First-principles data

crystal, space group, case, functional, remark, result
ordered Sc0.5Al0.5N, No. 156, on the lattice of GaAlN2, GGA-PBE, without LO-TO splitting, top optical phonon 763 cm-1
tungsten(IV) selenide, -, "2D slab, -1.2% biaxial strain in its plane", GFN1-xTB (tight binding), -, calculated band gap 0.00 eV
K2PtC2, No. 164, -, GGA-PBE, -, volume 24.6 Å³/atom
Hf2NbTi3C6, C2/m, -2.4% biaxial strain in the (001) plane, r²SCAN, -, lattice constant a 16.02 Å; lattice constant b 3.085 Å; lattice constant c 5.498 Å; density 8.592 g/cm³; mean distance to the nearest neighbour 2.166 Å; shortest distance from Ti to its first shell of neighbours 2.141 Å
corundum-type In2O3, R-3c, -2.4% biaxial strain in the (0001) plane, GGA-PBE, doubtful, hole mass (harmonic mean over directions) 1.295 m_e
SnCdSTe, No. 160, on the lattice of PbCdSTe, GGA-PBE, doubtful, density of states within about 0.2 eV of the Fermi level 0.057 states/eV per atom
HgPb2Sn, No. 8, at 3 GPa, GGA-PBEsol, -, density of states at the Fermi level 0.475 states/eV per atom; mean Fermi velocity 10.80 10⁵ m/s
Zr3WMo2N6, No. 156, -, r²SCAN, -, lattice constant a 2.999 Å; lattice constant c 17.25 Å; density 9.066 g/cm³; mean distance to the nearest neighbour 2.231 Å; shortest distance from Mo to its first shell of neighbours 2.189 Å; longest distance from Mo to its first shell of neighbours 2.246 Å